crystal, space group, system, functional, result
ordered Zr0.5Ti0.5Zn2, F-43m, under biaxial strain of +0.75% in the (001) plane, PBEsol+DMFT, largest lasting moment of a d shell in the paramagnet 1.136 μB; largest instantaneous moment of a d shell 1.979 μB; mass enhancement of the quasiparticles 1.694
RhPtCuAl, Pmmm, -, PBEsol+DMFT, largest lasting moment of a d shell in the paramagnet 0.064 μB; largest instantaneous moment of a d shell 1.122 μB; mass enhancement of the quasiparticles 1.079
Sc3OsRuAu, I4/mmm, -, PBEsol+DMFT, largest lasting moment of a d shell in the paramagnet 0.037 μB; largest instantaneous moment of a d shell 1.428 μB; mass enhancement of the quasiparticles 1.022
Hf3NbPd8, C2/m, lattice fixed to that of NbV3Pd8, PBEsol+DMFT, largest lasting moment of a d shell in the paramagnet 0.155 μB; largest instantaneous moment of a d shell 1.743 μB; mass enhancement of the quasiparticles 1.036
BaPdO3, Pm-3m, -, PBEsol+DMFT, largest lasting moment of a d shell in the paramagnet 0.049 μB; largest instantaneous moment of a d shell 1.121 μB; mass enhancement of the quasiparticles 1.070
manganese metasilicate, R-3, under biaxial strain of +1.6% in the (0001) plane, PBEsol+DMFT, largest lasting moment of a d shell in the paramagnet 4.852 μB; largest instantaneous moment of a d shell 4.867 μB
HfV2S3Se3, P3m1, lattice fixed to that of HfSn2S3Se3, PBEsol+DMFT, largest lasting moment of a d shell in the paramagnet 1.321 μB; largest instantaneous moment of a d shell 2.077 μB; mass enhancement of the quasiparticles 2.426
ilmenite-type magnesium titanate, -, -, PBEsol+DMFT, largest lasting moment of a d shell in the paramagnet 0.000 μB; largest instantaneous moment of a d shell 1.169 μB
ScNi2P2, P-3m1, -, PBEsol+DMFT, largest lasting moment of a d shell in the paramagnet 0.085 μB; largest instantaneous moment of a d shell 1.017 μB; mass enhancement of the quasiparticles 1.190
LaRu2Al2, I4/mmm, -, PBEsol+DMFT, largest lasting moment of a d shell in the paramagnet 0.064 μB; largest instantaneous moment of a d shell 1.414 μB; mass enhancement of the quasiparticles 1.101
Mo5NbRh2, P-4m2, -, PBEsol+DMFT, largest lasting moment of a d shell in the paramagnet 0.162 μB; largest instantaneous moment of a d shell 1.787 μB; mass enhancement of the quasiparticles 1.161
Ta2NbCN2, Pm, -, PBEsol+DMFT, largest lasting moment of a d shell in the paramagnet 0.066 μB; largest instantaneous moment of a d shell 1.607 μB; mass enhancement of the quasiparticles 1.020